## bare Si$_{0.5}$Ge$_{0.5}$(100) slab whose surface dimers are buckled with p(2×2) periodicity, reaction Ge2H6 → GeH3* + GeH3*, 1.22 nm² surface unit cell
rev-vdW-DF2//r²SCAN+rVV10 results
remark: not checked against measurements; one random arrangement of the alloy
reaction energy to the adsorbed products, relative to the separated reactants: -1.85 eV

## bond scission in adsorbed NCCN to give 2 CN* on Ir(111)
rev-vdW-DF2 results
remark: not checked against measurements
energy of reaction with all species adsorbed separately: -0.45 eV

## amorphous Si3N4 with 4.3 NH2 and 4.3 NH per nm², reaction NH2* + triazole → C2H2N3* + NH3 (triazole = 1,2,4-triazole), 1.16 nm² cell
ωB97M-V//r²SCAN+rVV10 results
remark: not checked against measurements; its edge-sharing tetrahedra may be unusually reactive; one patch of a glass that a learned potential made; the slab has a lower form
reaction energy to the adsorbed products, relative to the separated reactants: -0.81 eV
energy of the separated products relative to the separated reactants: -0.33 eV
desorption energy of the gaseous by-product: 0.48 eV

## Mo(CO)$_2$* fragmentation step giving Mo(CO)* + CO* on an Mo(111) slab
r²SCAN+rVV10//rev-vdW-DF2 results
remark: this method puts whole depositions too far uphill
energy of reaction with all species adsorbed separately: 0.08 eV